Computed values

CNTiW [P3m1] | LDA | net magnetization: 0.00 μB per atom
CN2Nb3Ru [I4mm], P = 6 GPa | r2SCAN | volume per atom: 11.5 Å3/atom
AlInN3Sc [I4mm] | PET-OMAD-S (machine-learned potential) | volume per atom: 10.8 Å3/atom
ordered In0.75Ga0.25N [Pm], (001)-plane biaxial strain: -1.5% | GFN1-xTB (tight binding) | energy relative to the unstrained structure: 3.300 meV/atom | direction-averaged in-plane stress σ_ip (positive for tension): -2.133 GPa